Computed values

r2SCAN+rVV10 predicts that a surface Cu atom (bonded to H and 9 Cu, and to Si of the adsorbate; level with the adsorbate-free surface's top heavy atom; one of 2 alike) beside intact adsorbed SiH3(NEt2) on pristine Cu(111) (surface concentration Γ = 1.14 nm⁻²) has a copper–hydrogen bond length of 1.63 Å, a minimum Cu–Cu bond length of 2.49 Å, a longest Cu–Cu bond of 2.63 Å and a substrate–adsorbate bond distance d(Cu–Si) of 2.32 Å.
r2SCAN+rVV10 gives the ligand transfer Cl* + Al(CH3)3 → CH3* + AlCl(CH3)2, which hands CH3 to the added Co atom (originally bonded to 4 Cl) on CoCl₂ (101̄4) with one CoCl₂ unit added (surface unit cell of 1.49 nm²) (remark: the saddle covers only part of the step) a carbon-cobalt distance in the transition-state geometry, for the bond that forms of 2.76 Å, an aluminum-chlorine distance in the transition-state geometry, for the bond that forms of 2.39 Å, an aluminum-carbon distance in the transition-state geometry, for the bond that breaks of 1.99 Å, a chlorine-cobalt distance in the transition-state geometry, for the bond that breaks of 2.21 Å and a lower-bound estimate of the imaginary harmonic frequency at the transition state of 109 cm-1.